DFT results

Si substituting for Co in FeCo2Ga (Fm-3m) (1 in 16) was studied in r²SCAN+rVV10, where its substitution energy equals 0.96 eV.
Ruthenium incorporated on the aluminum sublattice (Ru_{Al}) in Co2AlSi2 (P-3m1, no. 164) (1 in 6) was studied in PBEsol+DMFT, where its largest lasting moment of a d shell in the paramagnet equals 0.943 μB and its largest instantaneous moment of a d shell equals 1.709 μB.